At the r2SCAN level, In substituting for Pd (site 1 of 3) in Sr2Pd4CuSn3 [P-4m2] (1 in 16) shows a ΔE_sub of 0.85 eV.
According to BEEF-vdW, a platinum-for-nickel substitution (Pt_Ni) (site 1 of 2) in zirconium nickel phosphide (Zr₂Ni₂P₃) [#2] (1 in every 8 substituted) (remark: doubtful: it includes the strain energy of another functional's geometry) has a ΔE_sub of 0.49 eV.